- monoclinic SbSeCl in P21/m, atomically thin sheet, 2-layer stack: GW (G0W0@PBE) calculated minimum direct energy gap 2.197 eV
- monoclinic InGaTe3 (001) in P21/c, 22.1-Å-thick slab: HSE06 calculated minimum direct energy gap 1.553 eV
- trigonal MgCd2S2Te (11-20) in P3m1, 8.5-Å-thick slab: r2SCAN calculated minimum direct energy gap 2.020 eV
- BaCdOS in P63mc, (11-20) surface, 4.2 Å film: HSE06 calculated minimum direct energy gap 3.413 eV
- monoclinic MgRuO4 (001) in P2/c, 5.0-Å-thick slab: HSE06 calculated minimum direct energy gap 1.507 eV
- tetragonal RbLi2F3 (100) in I4/mmm, 3.9-Å-thick slab: GW (G0W0@r2SCAN) (remark: doubtful) calculated minimum direct energy gap 9.969 eV
- NbS2F2 in P-1: r2SCAN+D3(BJ) calculated minimum direct energy gap 1.877 eV
- triclinic ReTe2 in P-1: rVV10 calculated minimum direct energy gap 0.725 eV
- cubic SnTe2 (110) in Pa-3, 5.3-Å-thick slab: HSE06 calculated minimum direct energy gap 1.412 eV
- monoclinic In2Ga2SSe3 in Pm, atomically thin sheet, 1 ML: HSE06+D3 calculated minimum direct energy gap 2.599 eV
- In2Se in P63/mmc, (0001) surface, 5.6 Å film: HSE06 calculated minimum direct energy gap 1.532 eV
- trigonal IrSF in P3m1: r2SCAN+D3(BJ) calculated minimum direct energy gap 2.267 eV
- rhombohedral SnZrBr6 (11-20) in R-3, 6.8-Å-thick slab: HISS calculated minimum direct energy gap 3.876 eV
- Rb2NaRhBr6, (10-10) film, about 13 Å thick (on the ordered crystal's own axes), with Tl for the outermost Rb: LDA calculated minimum direct energy gap 1.454 eV
- Cd4HgS4Te in Cm: r2SCAN+rVV10 calculated minimum direct energy gap 0.511 eV
- rhombohedral CsScS2 (11-20) in R3m, 13.4-Å-thick slab: HSE06 calculated minimum direct energy gap 2.893 eV
- monoclinic SnTeS4 in P2/m, atomically thin sheet, 2-layer stack: HSE06+D3 calculated minimum direct energy gap 1.651 eV
- orthorhombic KPbF2Br (100) in Cmcm, 5.9-Å-thick slab: HSE06 calculated minimum direct energy gap 4.922 eV
- Ba2MgAsSb, (100) film, about 10 Å thick (on the ordered crystal's own axes): HSE12s calculated minimum direct energy gap 1.190 eV
- hexagonal KInO2 in P63/mmc: HISS calculated minimum direct energy gap 4.717 eV
- orthorhombic CaThBr6 in Pmma: HSEsol+SOC calculated minimum direct energy gap 3.074 eV
- InGa4P2As3 in I-4m2: HSE06 calculated minimum direct energy gap 1.433 eV
- monoclinic CsInBr2 (001) in C2/c, 10.0-Å-thick slab: r2SCAN calculated minimum direct energy gap 2.596 eV
- orthorhombic MgCd2S3 (010) in Immm, 10.7-Å-thick slab: HSE06 calculated minimum direct energy gap 2.193 eV